Crystal; Symmetry; Case; Functional; Remark; Result
gas-phase reaction BiMe3 → BiMe2 + Me; -; -; PBE0-D3(BJ); -; "Bi-L bond length in the reactant (L = leaving ligand, bound through C) 2.251 angstrom; overall Wiberg-Mayer bond order between the leaving ligand and the rest of the complex 0.95; relaxed force constant of the dissociating bond 183 N/m; q_Bader(LG), reactant (LG = leaving group) -0.32 e; bond snapping energy (electronic, unrelaxed fragments) 262 kJ mol⁻¹"
ethanol adsorbed on clean Rh(111); -; 1.01 intact molecules per nm²; r2SCAN+rVV10; -; "adsorption-induced deformation energy of the surface 0.04 eV; adsorbate contribution to the deformation energy 0.03 eV; interaction energy of the deformed adsorbate and surface -1.01 eV; Ec^nl contribution to E_ads -0.34 eV"
bare W(110); -; "reaction TaCl5 → TaCl4* + Cl* at a full inhibitor layer of (dimethylamino)trimethylsilane (bound by SiMe3(NMe2) → SiC5H14N* + ½ H2; 2.0 per nm²), less one molecule per cell,, 1.48 nm² cell, gas at 10 Pa"; transition-state theory on rev-vdW-DF2//r2SCAN+rVV10; "not checked against measurements; with estimated vibrations"; "Arrhenius activation energy at 400 °C, relative to the adsorbed state 0.89 eV; base-10 logarithm of the unimolecular rate constant from the adsorbed state in s⁻¹ at 400 °C 6.6; log10 of the reverse rate constant in s⁻¹ at 400 °C 4.6; log10 of the site-normalised forward rate (s⁻¹) at 400 °C, reverse step neglected 4.0"
B1 yttrium monoarsenide; -; r2SCAN-optimized geometry; HSE; -; product of bulk resistivity and electron mean free path, ρ₀λ, for constant mean free path 128 ×10⁻¹⁶ Ω m²
amorphous SiO2 with 4.1 F per nm²; -; etch step (*O)2SiF2 + H(g) → (*O)SiHF2 + *O• (H• breaking the Si-O back bond, from the Si side), at a site with one Si that starts bonded to F at 1.56, F at 1.58, O at 1.60 and O at 1.61 Å, whose 1.60 Å bond breaks, 1.45 nm² cell; HSE06-D3(BJ)//r2SCAN+rVV10 with a ωB97M-V cluster correction; "r2SCAN+rVV10 missed its lab check on barriers; a lower path may exist; one patch of a glass that a learned potential made; one site of one small amorphous model; semilocal DFT tends to lower or remove radicals' barriers; the surface is metastable, as it has a lower form"; "barrier height ΔE‡ above the adsorbed pre-reaction complex 2.62 eV; ΔE‡ measured from the separated reactants 2.65 eV; reverse barrier height 0.69 eV; ΔE‡_overall (maximum of Ej − Ei with state j after state i) 2.65 eV"
isolated Br⁰–Pt⁰ atom pair; -; lowest-energy state found, with respect to the isolated atoms; scalar-relativistic Hartree-Fock; "not checked against measurements; lacks spin-orbit coupling, which matters here"; "V(r = 1.1 Å) 139.9 eV; V(r = 1.2 Å) 87.77 eV; V(r = 1.3 Å) 55.27 eV; V(r = 1.4 Å) 34.64 eV; V(r = 1.5 Å) 21.37 eV; V(r = 1.6 Å) 12.78 eV"
cubic carbon; Fd-3m; γ-line for a rigid shift of 1/6[11-2] on the (111) plane, slip between the narrowly spaced planes (glide set), 10×10²⁰ valence-band holes per cubic centimetre; r²SCAN; not checked against measurements; "unstable SFE with out-of-plane relaxation only 5298 mJ/m²; u_max/u_slip on the γ-line, with relaxation only perpendicular to the slip plane 0.5; maximum restoring stress, relaxation along the plane normal only 109.42 GPa; GSFE at full slip (normal relaxation only) 288 mJ/m²"
C11b WSi2 (103)[010] symmetric tilt grain boundary containing interstitial C; -; one segregated atom for every 1.00 nm² of boundary; r²SCAN; not checked against measurements; lowest segregation energy relative to an interstitial site in bulk WSi2 (negative = favored) -2.84 eV
transition state of the gas-phase oxidative addition CoCp(CO) + CH3OH → CoH(CH3O)Cp(CO); -; singlet reaction channel; ωB97X-D3(BJ); -; "breaking O–H bond length 1.47 angstrom; O-H Mayer bond order (breaking bond) 0.23; d(Co–O) of the forming bond 1.90 angstrom; MBO(Co···O) for the bond being formed 0.66; d(Co–H) of the forming bond 1.46 angstrom; MBO(Co···H) for the bond being formed 0.65"
loss of one O atom from adsorbed CO2 to the Mo(110) surface, leaving CO* and O*, at an oxygen precoverage of 10.7 atoms per nm²; -; surface cell area 1.12 nm²; harmonic transition-state theory on r2SCAN+rVV10//rev-vdW-DF2; "the same calculation in rev-vdW-DF2 missed its lab check on clean surfaces' barriers; the layer has a lower arrangement that the search missed; any barrier to entering the layer is left out"; decadic logarithm of the reactive sticking coefficient at 300 °C in the absence of blocking by the layer -0.3
isolated Mo⁰–Hf⁰ atom pair; -; lowest state found, impact parameter b = 0, vs. Ecm; scalar-relativistic ωB97M-V; "not checked against measurements; lacks spin-orbit coupling, which matters here"; "internuclear separation at closest approach for E = 1 eV 1.790 angstrom; internuclear separation at closest approach for E = 3 eV 1.710 angstrom; internuclear separation at closest approach for E = 10 eV 1.556 angstrom; internuclear separation at closest approach for E = 30 eV 1.374 angstrom; internuclear separation at closest approach for E = 100 eV 1.145 angstrom"
bare TiN(100) slab; -; "reaction Ru(EtCp)(dmpd) → Ru(EtCp)* + dmpd* (Ru(EtCp)(dmpd) = (2,4-dimethylpentadienyl)(ethylcyclopentadienyl)ruthenium) at a full inhibitor layer of pyridine (bound by pyridine → C5H4N* + ½ H2; 4.5 per nm²), 1.78 nm² periodic slab, gas held at 10 Pa"; transition-state theory on r2SCAN+rVV10; "not checked against measurements; from a constrained structure, not a true saddle; its electronic state is in doubt; with estimated vibrations"; "log10 of the frequency factor for reaction of the adsorbed molecule in s⁻¹ at 250 °C 13.6; base-10 logarithm of the unimolecular rate constant from the adsorbed state in s⁻¹ at 250 °C -71.7"
tetragonal (P42/nmc) ZrO2 with Ge on 6.25% of the cation sites; -; clamped to the polar phase's (001) plane at +1% biaxial strain, in its own lowest orientation, one quasi-random Zr30Ge2O64 cell; GGA-PBEsol; "the same calculation in r2SCAN+rVV10 missed its lab check; the tetragonal cell is distorted, and is tetragonal only on average"; energy difference from the polar Pca2_1 film, E − E_film(Pca2_1) -7.0 meV per formula unit
(111) slab in vacuum with 5 cation layers cleaved from bulk cubic HfO2 (space group P-43m); -; surface loading of 2 H2O for every 44 Å² of each face; one-shot HSE06 on r2SCAN+rVV10 orbitals and geometries; "not checked against measurements; the film left that phase as it relaxed, and what it became depends on the search; sensitive to the arrangement of H; the k-mesh can miss a band edge"; "surface ionization potential on the side where the vacuum level lies higher 7.72 eV; depth of the valence band maximum below the lower of the two surface vacuum levels 6.56 eV; electron affinity χ on the side with the higher vacuum level 2.60 eV; electron affinity (EA) on the lower-vacuum-level side 1.44 eV; calculated band gap Eg (counting any surface states) 5.12 eV"
non-crystalline InGaZnO4; -; "In atom (bonded to 5 O; 3.12 Å from the defect) at interstitial H (charge -1; as a hydroxyl; nearest metals Zn at 2.4 Å, Ga at 2.4 Å, Zn at 2.5 Å, In at 2.7 Å and In at 2.8 Å)"; r²SCAN; "such values missed their lab check, which had only other elements; a learned potential made the glass; metals trap two of the electrons, and in HSE06 such forms are almost never as stable as charge +1"; "¹¹⁵In quadrupolar coupling constant C_Q 189 MHz; asymmetry parameter of the nuclear quadrupole interaction 0.49"
Cu2O(100) with 5.6 bridging OH per 100 Å² (model for the native oxide on copper); -; "reaction O-[C3H9Si]* + MoCl5 → O-MoCl4* + [C3H9Si]Cl at a full inhibitor layer of (dimethylamino)trimethylsilane (bound by SiMe3(NMe2) + H* → SiC3H9* + C2H7N; 2.8 per nm²), less one molecule per cell,, 1.43 nm² supercell"; optB88-vdW//r2SCAN+rVV10; "not checked against measurements; other bonds change too"; "adsorbed-product state energy with respect to the isolated reactants -1.29 eV; reaction energy from the separated reactants to the separated products -0.60 eV"
Ru(cyclo-CH2CHCHCHCHCH)(C6H6)* → Ru(C6H6)* + cyclo-CH2CHCHCHCHCH* on Ru(10-11); -; -; RPBE//rev-vdW-DF2; -; Ea from the adsorbed reactant 0.36 eV
e + CF3CH=CHF → CF3CCHF + H+ + 2e (dissociative ionization, gas phase); -; parent molecule: (E)-1,3,3,3-tetrafluoropropene; ωB97M-V//ωB97X-D3(BJ); -; thermochemical threshold Eth(0 K) 18.46 eV
amorphous indium gallium zinc oxide with an atomic ratio of In:Ga:Zn = 3:1:1; -; "In atom (bonded to 5 O; to 6 O without the defect; 2.47 Å from the defect) at an O vacancy (charge +2; the missing O was bonded to 3 In and 1 Ga; nearest metals Ga at 2.1 Å, In at 2.5 Å, In at 2.5 Å, In at 2.7 Å and In at 3.3 Å)"; r²SCAN; "such values missed their lab check, which had only other elements; a learned potential made the glass"; "¹¹⁵In quadrupolar coupling constant C_Q -193 MHz; asymmetry parameter of the nuclear quadrupole interaction 0.57"
GaN with 4.17% cation-site B doping in the layered-hexagonal (h-BN-type) phase, layers held planar; -; pinned to the wurtzite polymorph's (0001) surface mesh, biaxial in-plane strain of 0%, cation disorder from a single Ga46B2N48 SQS; LDA; not checked against measurements; energy referenced to the wurtzite film 545.9 meV per formula unit
amorphous carbon-doped silicon oxide (SiCOH) with a methyl/Si molar ratio of one third (represented by Si30C10O55H30); -; reaction Si-CH3 + H2O → Si-OH + CH4 of one molecule with one Si-CH3 bond, at one 1.83 Å bond picked for a low product, with the attacked Si bonded to 3 O and 1 C, and the leaving C to 3 H and 1 Si at angles of 109°, 112° and 113° to the bond, in the product; r2SCAN+rVV10; the glass is a bond-switching model; separation between the Si under attack and the incoming molecule's O 1.61 angstrom
wurtzite AlN with B on 16.7% of the cation sites; -; (0001) film at -1% biaxial strain, one quasi-random Al40B8N48 cell, lowest unconstrained path found for polarization reversal in 48 formula units; HSE06 on r2SCAN+rVV10 geometries; not checked against measurements; polarization switching barrier 80.3 meV per formula unit
formation of the CCl2Br⁺/I⁻ ion pair in electron collisions with free CCl2BrI molecules; -; -; PBE0-D3(BJ)//ωB97X-D3(BJ); not checked against measurements; thermochemical threshold Eth(0 K) 6.54 eV
silicon (100)-(2×1) with a single hydrogen on each dimer atom; -; etch step (*Si)2(*SiH)SiH + HBr(g) → (*Si)2(*SiH)SiBr + H2(g) (HBr replacing H), 1.18 nm² surface cell; HSE06-D3(BJ)//r2SCAN+rVV10; not checked against measurements; "adsorption energy before reaction (negative if bound) -0.26 eV; reaction energy from the separated reactants to the separated products -0.94 eV; reaction energy from the separated reactants to the adsorbed products, before desorption -1.01 eV; product desorption energy 0.06 eV"
amorphous In-Ga-Zn oxide (In:Ga:Zn = 1:3:6); -; O atom (of those within 4 Å) whose 1s level changes most at an O vacancy (charge +2); r2SCAN with half a core hole; "such values missed their lab check; a learned potential made the glass; some sites aren't minima in HSE06; some sites include a lasting rearrangement of the glass"; "O K-edge NEXAFS centroid position (528 to 548 eV, broadened by 1 eV, energy axis calibrated on the experimental ZnO peak, mean of the 3 absorbing sites with a first coordination shell of 1 In, 1 Ga and 1 Zn) 538.72 eV; O K-edge NEXAFS centroid position (528 to 548 eV, broadened by 1 eV, energy axis calibrated on the experimental ZnO peak, mean of the 4 absorbing sites with a first coordination shell of 1 In, 1 Ga and 2 Zn) 538.76 eV; ΔE_onset at the O K absorption edge (same atom, with defect minus without), mean over 17 sites -0.28 eV; O K-edge absorption onset shift relative to the same atom without the defect, minimum over 17 sites -1.35 eV; defect-induced shift of the O K-edge XAS onset for the same atom (highest of 17 sites) 0.54 eV; standard deviation (1σ) of the O K-edge absorption onset shift over 17 sites 0.51 eV"
the gas-phase dissociative ionization e⁻ + GeCl3(SMe) → GeCl3 + SMe⁺ + 2 e⁻; -; -; PBE0-D3(BJ)//ωB97X-D3(BJ); not checked against measurements; thermochemical threshold Eth(0 K) 12.09 eV
polar orthorhombic (Pca21) Hf0.5Zr0.5O2 with Fe on 6.25% of the cation sites and compensating vacancies on 1.56% of the O sites; -; stress-free, one quasi-random Hf15Zr15Fe2O63 cell; r2SCAN+rVV10; -; "theoretical density 8.025 g/cc; effective phonon frequency of the polar modes 299 1/cm"
a-Si2N2O slab carrying 1.7 NH2, 3.4 OH and 3.4 NH per nm² of surface; -; etch step (*NH)2(*O)Si(OH) + HF(g) → (*NH)2SiF(OH) + *OH (HF breaking the Si-O back bond, with a neighbouring group of the surface as the proton's relay), central Si with r(Si–O) = 1.62, 1.66 Å and r(Si–N) = 1.70, 1.73 Å before reaction, scissile bond 1.66 Å, A_cell = 1.18 nm²; r2SCAN+rVV10; "one patch of a glass that a learned potential made; one site of one small amorphous model; the surface is metastable, as it has a lower form"; "energy of the highest occupied state of the initial slab, referenced to vacuum -5.58 eV; E_LUMO − E_vac of the slab before reaction -1.14 eV"
bare monoclinic WO3(001); -; ordered monolayer of the thiol C6H5F9S (R-SH → RS* + H*, R = 1H,1H,2H,2H-perfluorohexyl, H* on a surface anion), 1.84 molecules per nm², 1 per cell; rev-vdW-DF2; "this kind of calculation missed its lab check; protons moved, so the layer isn't quite the equation's product"; SAM thickness (uncoated surface's top atom to molecules' top atom, H atoms excluded) 4.5 angstrom
ordinary Hf–O bond in the vicinity of the interface of amorphous HfO2 on amorphous InGaZn4O7; -; 0.9 Å into the amorphous HfO2 from interface 1, total charge 0, reaction: Hf-O + H2 → Hf-H + H-O; r²SCAN; "one path at one site in one model; an end point may not be fully relaxed; not checked against measurements"; energy of the reaction-path end point relative to the neutral site and H2 at infinite separation 1.56 eV
amorphous indium gallium zinc oxide with an atomic ratio of In:Ga:Zn = 2:1:1; -; Zn atom (bonded to 5 O at 1.89 to 2.49 Å), undefected host, quenched structure no. 3; LAK on r2SCAN geometries; "such values missed their lab check; a learned potential made the glass"; zinc-67 quadrupolar coupling C_Q -24.0 MHz
non-crystalline In-Zn oxide of metal composition In:Zn = 1:2; -; Zn atom (bonded to 4 O at 1.95 to 2.03 Å), undefected host, quenched structure no. 2; HSE06 on r2SCAN geometries; "such values missed their lab check; a learned potential made the glass"; zinc-67 quadrupolar coupling C_Q 18.3 MHz